r²SCAN gives N on S's site next to Se on S's site in 2H-MoS2 (P63/mmc) (2H polytype, at the measured lattice, charge 0, C1 symmetry, local vibrational mode: the 3rd highest of 4) a wave number within the harmonic approximation of 558 cm-1 and a harmonic wavenumber after ¹⁴N → ¹⁵N isotopic substitution at the defect N atom of 540 cm-1.

LAK ΔSCF on r2SCAN geometries gives an N atom (bonded to 5 Ti at 2.07 to 2.20 Å; 3.1 Å from the defect's centre; in the electrode's outer plane) at N on O's site (1.9 Å into the amorphous Al2O3 from the electrode's outer plane) in a stack of TiN(001)/a-Al2O3/TiN(001) (+5.2 O/nm²) (remark: atoms' shifts narrowly missed their lab check; one small model of the interface; the stack has a lower, rebuilt form) a Fermi-level-referenced N 1s binding energy (calibrated with one measured line) of 396.33 eV and a ΔBE of N 1s (reference: mean line inside the electrode, defect absent) of -0.91 eV.

binary-encounter-Bethe (BEB) theory on Hartree-Fock orbitals with an ωB97M-V threshold predicts that gaseous AsMe2(NHtBu) (name: (tert-butylamino)dimethylarsine) (remark: not checked against measurements) has an electron-impact total ionization cross section (TICS) at 10 eV of 0.486 Å², an electron-impact total ionization cross section (TICS) at 12 eV of 1.27 Å², an electron-impact total ionization cross section (TICS) at 15 eV of 3.14 Å², an electron-impact total ionization cross section (TICS) at 20 eV of 8.14 Å², an electron-impact total ionization cross section (TICS) at 30 eV of 15.5 Å² and an electron-impact total ionization cross section (TICS) at 50 eV of 21.5 Å².

DD-PBE0 on HSE06 geometries predicts that a pair made of a beryllium dopant on a silicon site and a vanadium dopant on a silicon site in 4H-silicon carbide (4H polytype, charge 0, spin 1/2, on the hexagonal site of Si and the quasi-cubic site of Si, about C1 symmetry, nucleus: Si with 4 C at 1.86 to 1.90 Å, 1.86 Å from the atom with the most spin, the highest in isotropic coupling's size of 3 such) has a spin density integrated over the atom's Voronoi cell of 0.008 electrons.